Q: What does r²SCAN give for an O atom (bonded to 1 In and 2 Ga; 3.82 Å from the defect) at interstitial H (charge +1; as a hydroxyl; nearest metals Ga at 2.5 Å, Ga at 2.6 Å, Ga at 2.8 Å, Ga at 2.9 Å and In at 3.1 Å) in amorphous oxide of In and Ga in the atomic ratio 1:2 (remark: such values missed their lab check; a learned potential made the glass; includes a lasting rearrangement of the glass)?
A: The ¹⁷O QCC (C_Q) is 6.01 MHz and the electric field gradient asymmetry parameter is 0.32.

Task: estimate the HSE06 on r2SCAN geometries result for an O atom (bonded to 2 In and 2 Zn; to 1 In and 2 Zn without the defect; 2.81 Å from the defect) at an O vacancy (charge +2; the missing O was bonded to 1 In and 3 Zn; nearest metals Zn at 2.3 Å, In at 2.4 Å, Zn at 2.8 Å, Zn at 2.9 Å and Zn at 3.0 Å) in amorphous oxide of In and Zn in the atomic ratio 1:2 (remark: such values missed their lab check; a learned potential made the glass).
Answer: ¹⁷O QCC (C_Q) -1.76 MHz

Q: What does HSE06 on r2SCAN geometries give for an O atom (bonded to 2 Ga and 2 Zn; 3.26 Å from the defect) at interstitial H (charge +1; as a hydroxyl; nearest metals Zn at 2.3 Å, Ga at 2.5 Å, Ga at 2.6 Å, Zn at 2.7 Å and Ga at 3.1 Å) in amorphous 1:3:6 indium-gallium-zinc oxide (remark: such values missed their lab check; a learned potential made the glass)?
A: The ¹⁷O QCC (C_Q) is -4.25 MHz.

Task: estimate the LAK on r2SCAN geometries result for an O atom (bonded to 2 Ga and 2 Zn; to 1 Ga and 2 Zn without the defect; 2.96 Å from the defect) at interstitial H (charge +1; as a hydroxyl; nearest metals Ga at 2.2 Å, Zn at 2.4 Å, Zn at 2.4 Å, Zn at 2.5 Å and In at 2.7 Å) in amorphous InGaZnO4 (cooled at 3 K/ps) (remark: such values missed their lab check; a learned potential made the glass).
Answer: ¹⁷O QCC (C_Q) 3.90 MHz

Q: What does HSE06 on r2SCAN geometries give for an O atom (bonded to 1 In and 2 Ga; 3.17 Å from the defect) at interstitial H (charge -1; as H on metal; nearest metals In at 1.9 Å, In at 1.9 Å, Ga at 2.6 Å, In at 3.2 Å and Ga at 3.3 Å) in amorphous oxide of In and Ga in the atomic ratio 2:1 (remark: such values missed their lab check; a learned potential made the glass; usually not the lowest form at this charge; includes a lasting rearrangement of the glass)?
A: The ¹⁷O QCC (C_Q) is 5.36 MHz.

Q: What does r²SCAN give for an O atom (bonded to 2 Ga and 1 Zn at 1.82 to 1.98 Å) in amorphous oxide of Ga and Zn in the atomic ratio 1:5 (pristine, quenched model 3) (remark: such values missed their lab check; a learned potential made the glass)?
A: The ¹⁷O QCC (C_Q) is 4.62 MHz and the electric field gradient asymmetry parameter is 0.48.

Q: What does r²SCAN give for an O atom (bonded to 1 Ga and 2 Zn; 3.71 Å from the defect) at interstitial H (charge -1; as H on metal; nearest metals Zn at 1.7 Å, Zn at 1.7 Å, Zn at 3.2 Å, Ga at 3.3 Å and Ga at 3.3 Å) in amorphous Ga-Zn oxide (Ga:Zn = 1:1) (remark: such values missed their lab check; a learned potential made the glass; usually not the lowest form at this charge)?
A: The ¹⁷O QCC (C_Q) is 5.70 MHz and the electric field gradient asymmetry parameter is 0.57.

Q: What does r²SCAN give for an O atom (bonded to 1 In and 2 Ga; 2.70 Å from the defect) at interstitial H (charge +1; as a hydroxyl; nearest metals Ga at 2.4 Å, Ga at 2.5 Å, Ga at 2.7 Å, Ga at 2.7 Å and In at 3.5 Å) in amorphous oxide of In and Ga in the atomic ratio 1:5 (remark: such values missed their lab check; a learned potential made the glass; includes a lasting rearrangement of the glass)?
A: The ¹⁷O QCC (C_Q) is 5.00 MHz and the electric field gradient asymmetry parameter is 0.40.

Task: estimate the HSE06 on r2SCAN geometries result for an O atom (bonded to 3 In at 2.07 to 2.18 Å) in amorphous oxide of In and Zn in the atomic ratio 2:1 (pristine, quenched model 6) (remark: such values missed their lab check; a learned potential made the glass).
Answer: ¹⁷O QCC (C_Q) 1.79 MHz

Task: estimate the r²SCAN result for an O atom (bonded to 4 In; 3.50 Å from the defect) at interstitial H (charge -1; as H on metal; nearest metals Ga at 1.6 Å, In at 2.0 Å, In at 3.1 Å, In at 3.3 Å and In at 3.4 Å) in amorphous 4:1:1 indium-gallium-zinc oxide (remark: such values missed their lab check; a learned potential made the glass; usually not the lowest form at this charge; includes a lasting rearrangement of the glass; the sign means little, as η is near 1).
Answer: ¹⁷O QCC (C_Q) 2.15 MHz and electric field gradient asymmetry parameter 0.97

Task: estimate the r²SCAN result for an O atom (bonded to 2 Ga and 1 Zn; 3.45 Å from the defect) at interstitial H (charge +1; as a hydroxyl; nearest metals Ga at 2.3 Å, Ga at 2.4 Å, Ga at 2.6 Å, Zn at 2.6 Å and Zn at 3.0 Å) in amorphous oxide of Ga and Zn in the atomic ratio 2:1 (remark: such values missed their lab check; a learned potential made the glass; the sign means little, as η is near 1).
Answer: ¹⁷O QCC (C_Q) 4.99 MHz and electric field gradient asymmetry parameter 0.92

Q: What does HSE06 on r2SCAN geometries give for an O atom (bonded to 2 In and 2 Ga; 2.87 Å from the defect) at an O vacancy with one H 2.6 Å away (charge -1; as H on metal; the missing O was bonded to 2 In and 1 Ga; the metals nearest to the vacant site are Ga at 1.6 Å, In at 1.9 Å, In at 2.0 Å, Ga at 3.6 Å and In at 3.7 Å) in amorphous In-Ga oxide (In:Ga = 1:1) (remark: such values missed their lab check; a learned potential made the glass; metals trap two of the electrons, and in HSE06 such forms are almost never as stable as charge +1)?
A: The ¹⁷O QCC (C_Q) is 3.66 MHz.

Task: estimate the LAK on r2SCAN geometries result for an O atom (bonded to 3 Ga; 3.76 Å from the defect) at an O vacancy (charge 0; the missing O was bonded to 2 Ga; nearest metals Ga at 1.4 Å, Ga at 1.6 Å, Ga at 2.7 Å, Ga at 3.6 Å and Ga at 3.6 Å) in amorphous Ga2O3 (remark: such values missed their lab check; a learned potential made the glass; the sign means little, as η is near 1).
Answer: ¹⁷O QCC (C_Q) -4.78 MHz

Q: What does HSE06 on r2SCAN geometries give for an O atom (bonded to 1 In and 3 Zn; 3.01 Å from the defect) at interstitial H (charge -1; as a hydroxyl; nearest metals Zn at 2.4 Å, Zn at 2.9 Å, In at 2.9 Å, Zn at 2.9 Å and In at 3.0 Å) in amorphous oxide of In and Zn in the atomic ratio 1:3 (remark: such values missed their lab check; a learned potential made the glass; it may ionize in a larger cell; metals trap two of the electrons, and in HSE06 such forms are almost never as stable as charge +1; includes a lasting rearrangement of the glass)?
A: The ¹⁷O QCC (C_Q) is -2.73 MHz.

Task: estimate the HSE06 on r2SCAN geometries result for an O atom (bonded to 2 In and 1 Ga; 3.23 Å from the defect) at an O vacancy (charge +2; the missing O was bonded to 2 In and 2 Zn; nearest metals Zn at 1.8 Å, Zn at 2.0 Å, In at 2.4 Å, In at 2.4 Å and Ga at 3.1 Å) in amorphous 5:1:3 indium-gallium-zinc oxide (remark: such values missed their lab check; a learned potential made the glass; includes a lasting rearrangement of the glass).
Answer: ¹⁷O QCC (C_Q) 4.69 MHz

Task: estimate the r²SCAN result for an O atom (bonded to 1 Ga and 4 Zn; to 4 Zn without the defect; 3.32 Å from the defect) at an O vacancy (charge 0; the missing O was bonded to 4 Zn; nearest metals Zn at 1.5 Å, Zn at 1.6 Å, Zn at 1.9 Å, Zn at 2.2 Å and Zn at 3.1 Å) in amorphous oxide of Ga and Zn in the atomic ratio 1:2 (remark: such values missed their lab check; a learned potential made the glass; the sign means little, as η is near 1).
Answer: ¹⁷O QCC (C_Q) -1.18 MHz and electric field gradient asymmetry parameter 0.95